Simulation summary

| Compound | Symmetry | Theory | Energy to lift an f electron into the empty bands, in the Hubbard-I limit [eV] |
|---|---|---|---|
| Er2Se2S | Immm | DFT (PBEsol) | 5.9 |
| CeZrSb | P4/nmm | DFT (PBEsol) | 1.7 |
| Ba2SmSbO6 | Fm-3m | DFT (PBEsol) | 7.1 |
| NpAl2 | Fd-3m | DFT (PBEsol) | 0.2 |
| cesium europium bromide Cs2EuBr4 | I4/mmm | DFT (PBEsol) | 2.8 |